Computed values

ZrNH (space group F-43m)
functional: r2SCAN
crystallographic density Dx: 5.62 g/cm³
energy relative to competing phases: 28 meV/atom
cohesive energy (E_coh): 5.57 eV atom⁻¹

MgGa2SiP4 (space group I-42m)
functional: r2SCAN
shear modulus: 47 GPa
Young's modulus: 119 GPa

orthorhombic Zr4PtSi4 (space group Amm2), (113)-oriented surface
functional: r2SCAN
surface energy per unit area: 2.01 J/m2

FeRh7Bi16 (space group P1)
functional: r2SCAN+rVV10
incompressibility: 91 GPa

GeTeS (space group I4/mmm)
functional: r2SCAN+rVV10
enthalpy of formation: -0.02 eV atom⁻¹

tetragonal MnPd2F6 (space group P42/mnm)
functional: r2SCAN+U
crystallographic density Dx: 5.13 g/cm³
energy relative to competing phases: 12 meV/atom

rhombohedral RuHg3Sn (space group R-3m)
functional: r2SCAN+rVV10
net spin moment: 0.00 μB per atom

tetragonal Hg3BeSe4 (space group I-42m), (101)-oriented surface
functional: r2SCAN+rVV10
surface energy per unit area: 0.43 J/m2

hexagonal BaVAs2 (space group P63/mmc)
functional: a learned potential, on a structure that the potential relaxed and DFT didn't
volume after relaxation with a machine-learning interatomic potential instead of DFT: 23.33 Å³/atom
E_f (MLIP energy and geometry, not DFT-relaxed): -0.666 eV atom⁻¹
energy relative to competing phases from a machine-learning potential, on a geometry optimized with the potential but not with DFT: 259 meV/atom

monoclinic InGe3N3 (space group C2/c)
functional: r2SCAN
crystallographic density Dx: 4.99 g/cm³
cohesive energy (E_coh): 4.01 eV atom⁻¹

TiVCoRuAs2 (space group P21/m)
functional: r2SCAN
enthalpy of formation: -0.60 eV atom⁻¹

orthorhombic Li5Mn3Fe2N5 (space group Pmn21)
functional: LDA
enthalpy of formation: -0.65 eV atom⁻¹